When Nb4Mo3Cr [P4/mmm] is calculated with r²SCAN, the N(EF) is 0.72 per eV per atom.
We ran r²SCAN on Mn2Pd9Bi [P4/mmm, No. 123] and found that its closest Mn–Pd contact distance is 2.73 Å, its distance between nearest palladium atoms is 2.75 Å and its closest Pd–Bi contact distance is 2.81 Å.
When TlMnMoF6 [P-31c, No. 163] is calculated with HSE06, the max. abs. magnetic moment per Mn atom (within atomic spheres) is 4.30 Bohr magnetons and the max. abs. magnetic moment per Mo atom (within atomic spheres) is 1.77 Bohr magnetons.
When La2Pt4GaAs3 [P-4m2, No. 115] is calculated with r²SCAN, the color coordinate L* is 73, the a* (CIELAB colour) is 1, the CIELAB b* (+ yellow, − blue) is 2 and the chroma C* is 2.
We ran r²SCAN on KSrRhO3 [C2/m, No. 12] and found that its Bader partial charge averaged over K sites is 0.82 e, its Bader partial charge averaged over Sr sites is 1.59 e, its Bader partial charge averaged over Rh sites is 1.09 e and its Bader partial charge averaged over O sites is -1.17 e.
We ran r²SCAN on LiAcPt2Ge2 [P-3m1, No. 164] and found that its imaginary dielectric function ε2 (interband only) at 0.5 eV is 32, its imaginary dielectric function ε2 (interband only) at 0.75 eV is 21, its imaginary dielectric function ε2 (interband only) at 1 eV is 23, its imaginary dielectric function ε2 (interband only) at 1.25 eV is 16, its imaginary dielectric function ε2 (interband only) at 1.5 eV is 12 and its imaginary dielectric function ε2 (interband only) at 2 eV is 14.
We ran r²SCAN+rVV10 on C4H12FNO4Os [Aem2, No. 39] and found that its Bader partial charge averaged over N sites is -1.06 e, its Bader partial charge averaged over H sites is 0.09 e, its Bader partial charge averaged over Os sites is 2.90 e, its Bader partial charge averaged over C sites is 0.22 e, its Bader partial charge averaged over O sites is -0.77 e and its Bader partial charge averaged over F sites is -0.76 e.
We ran r²SCAN+rVV10 on BaZnSn2F8 [P-1, No. 2] and found that its barium 5p occupation number per atom is 5.9, its centre of gravity of the occupied Ba 5p states with respect to the top of the valence band is -11.15 eV, its zinc 3d occupation number per atom is 9.9, its centre of gravity of the occupied Zn 3d states with respect to the top of the valence band is -4.83 eV, its tin 5s occupation number per atom is 1.7 and its centre of gravity of the occupied Sn 5s states with respect to the top of the valence band is -3.44 eV.
We ran r²SCAN on YScN2 [R-3m, No. 166] and found that its dE_g/dP is -10.0 meV/GPa, its calculated V(dE_g/dV) is 1.86 eV, its calculated derivative of the smallest direct gap with respect to ln V is 2.26 eV and its bulk modulus is 187 GPa.
We ran r²SCAN+rVV10 on Cs2HgZrSe4 [Fddd] and found that its cell volume per atom is 36.3 Å³ per atom.
We ran r²SCAN on Na3Np3HfS8 [R-3m, No. 166] and found that its electron band mass is 0.43 mₑ.
When SrGa2P2 [P2/m] is calculated with r²SCAN, the Pugh's ratio B/G is 1.36, the longitudinal wave speed cL is 5.45 km s⁻¹, the transverse elastic wave velocity vt is 3.33 km s⁻¹, the Debye sound velocity vD is 3.67 km s⁻¹, the Debye temperature (ΘD) is 388 K and the minimum lattice contribution to the thermal conductivity is 0.85 W/m-K.